DFT results

the reaction MoO2I2* → MoO2I* + I* on Mo(321) precovered with 12.6 NH per nm², 1.11 nm² cell
functional: optB88-vdW//rev-vdW-DF2
remark: the same calculation in rev-vdW-DF2 missed its lab check on clean surfaces' barriers; it may split as it lands
transition-state energy relative to the adsorbed reactant: 0.42 eV

elementary step SiH2OC(CH3)(CHC(CH3)(O))(ads) → acac(ads) + SiH2(ads) on the Ru(10-11) surface, acac: acetylacetonate
functional: rev-vdW-DF2
remark: this method missed its lab check; the barrier may be too low, as DFT didn't follow the whole path
transition-state energy relative to the adsorbed reactant: 0.09 eV

the reaction AlH(CH3)2* → Al(CH3)2* + H* on Al/Ni-terminated NiAl(110) precovered with 3.7 (Cp) per nm², 1.64 nm² cell
functional: RPBE//rev-vdW-DF2
remark: the layer rearranges into a higher form than its reference, and a lower one may exist
transition-state energy relative to the adsorbed reactant: 0.23 eV

reaction RhCp(CO)2* → RhCp(CO)* + CO* on Rh(211) precovered with 7.3 CO per nm², slab area 1.78 × 10⁻¹⁴ cm² per cell
functional: r²SCAN+rVV10//rev-vdW-DF2
remark: the same calculation in rev-vdW-DF2 missed its lab check on clean surfaces' barriers; the slab's lower magnetic state isn't used
transition-state energy relative to the adsorbed reactant: 0.16 eV
apparent activation barrier, referenced to the gas-phase reactant: -3.95 eV
ΔΔE_TS (covered − clean, each vs. gas phase): 1.24 eV

reaction HCOOH* → HCO* + OH* on Ir(111) precovered with 1.9 (MeCp) per nm², slab area 1.61 × 10⁻¹⁴ cm² per cell
functional: r²SCAN+rVV10//rev-vdW-DF2
remark: the same calculation in rev-vdW-DF2 missed its lab check on clean surfaces' barriers
transition-state energy relative to the adsorbed reactant: 0.22 eV
reverse activation energy relative to the separately adsorbed products: 0.33 eV

reaction Al(N(CH3)2)2(acac)* → Al(N(CH3)2)(acac)* + N(CH3)2* on Al/Cu-terminated η2-CuAl(001) (axes b < c < a), acac: acetylacetonate
functional: r²SCAN+rVV10//rev-vdW-DF2
remark: the same calculation in rev-vdW-DF2 missed its lab check
transition-state energy relative to the adsorbed reactant: 0.62 eV
apparent activation barrier, referenced to the gas-phase reactant: -2.77 eV

the reaction SiCl3F* → SiCl2F* + Cl* on Si/Ti-terminated Ti5Si3(0001)
functional: optB88-vdW//rev-vdW-DF2
remark: the same calculation in rev-vdW-DF2 missed its lab check; the program warned about an electronic state; the barrier may be too low, as DFT didn't follow the whole path
transition-state energy relative to the adsorbed reactant: 0.00 eV
apparent activation barrier, referenced to the gas-phase reactant: -2.37 eV

reaction Al(Me-amd)Cl2* → AlCl2* + Me-amd* on Al/Cu-terminated θ-CuAl2(101), Me-amd: N,N'-dimethylacetamidinate
functional: optB88-vdW//rev-vdW-DF2
remark: the same calculation in rev-vdW-DF2 missed its lab check; the top lies below the separated reactants or products
transition-state energy relative to the adsorbed reactant: 0.29 eV
apparent activation barrier, referenced to the gas-phase reactant: -1.33 eV